When trigonal Ge4Sn2SeTe5 (space group P3m1, trigonal) is calculated with r2SCANh, the theoretical lowest direct band-gap energy E_dir is 0.651 eV.
We ran HSE06 on tetragonal Tl2SCl4Br2 (space group I4/mmm, tetragonal) (lattice parameters set to Cs2SCl4Br2 values) and found that its theoretical lowest direct band-gap energy E_dir is 3.011 eV and its hole conductivity effective mass (directional harmonic mean) is 1.835 m_0.
We ran GLLB-SC on monoclinic B6As5Sb (space group Cm, monoclinic) (+2% (001) biaxial strain, out-of-plane dimension fixed) and found that its theoretical E_g is 1.21 eV.
We ran OFR2 on tetragonal HfZrSn2As2 (space group I-4m2, tetragonal) and found that its density of electronic states g(E) within roughly 0.4 eV on either side of the Fermi level is 0.437 states/eV per atom.
We ran WC on orthorhombic TlInCuCl2Br2 (space group Cmmm, orthorhombic) (remark: doubtful: the average over energy may be far from the value at the Fermi level itself, and can even change the other way) and found that its density of electronic states g(E) within roughly 0.4 eV on either side of the Fermi level is 0.460 states/eV per atom.
We ran MACE-MPA-0 (machine-learned potential) on hexagonal CrNi3 (space group P63/mmc, hexagonal) (remark: not the ground state) and found that its elastic stiffness c44 is 79.73 GPa, its VRH Poisson's ratio is 0.279, its polycrystalline longitudinal sound velocity is 6.210 km s⁻¹, its shear sound speed (polycrystalline) is 3.440 km s⁻¹ and its elastic Debye temperature θ_D is 510.4 K.
We ran HSE06 on ZrTi3B2 (space group P1) (P1 order with 46% unlike pairs) (remark: doubtful: it includes the strain energy of another functional's geometry) and found that its formation enthalpy is -0.53 eV atom⁻¹.
When Ti8Si2C3N (space group Cm) (+1.5% shear strain between [001] and [010]) is calculated with HSE06, the theoretical E_g is 0.00 eV.
We ran PBEsol on tetragonal K2LiAg3V2O8 (space group P-4, tetragonal) (+2% (001) biaxial strain) and found that its average volume per atom is 14.4 Å3/atom.
When orthorhombic MgCd3SeTe3 (space group Amm2, orthorhombic) is calculated with TASK, the theoretical lowest direct band-gap energy E_dir is 1.990 eV.
We ran r2SCAN+rVV10 on rhombohedral Ge3Te4 (space group R-3m, rhombohedral) (3 GPa) (remark: doubtful) and found that its density of electronic states g(E) within roughly 0.2 eV on either side of the Fermi level is 0.472 states/eV per atom.
When trigonal Ga2TeS (space group P-3m1, trigonal) (P-3m1 ordering, 0% unlike pairs) is calculated with r2SCAN+D3(BJ), the average volume per atom is 25.7 Å3/atom.